First-principles data

r²SCAN+rVV10 run on clean NiAl(110), surface Ni atom (bonded to 6 Al and 4 Ni, and to W of the adsorbate; 0.2 Å below the adsorbate-free surface's top heavy atom) beside intact adsorbed WOCl4, adsorbed at an areal density of 1.08/nm² (remark: partly dissociated, with a bond stretched by over 18%) finished: minimum Ni–Al bond length = 2.39 Å, longest Ni-Al bond distance = 2.56 Å, minimum bond distance r_min(Ni–Ni) = 2.73 Å, upper end of the Ni–Ni bond-length range = 2.96 Å, Ni–W bond length to the adsorbate = 2.51 Å